[PET-MAD-S 1.6 (machine-learned potential)] rhombohedral TeSe₂ (R-3m, no. 166) (remark: doubtful: it includes the strain energy of another functional's geometry): energy relative to the C2 structure = -32.22 meV/atom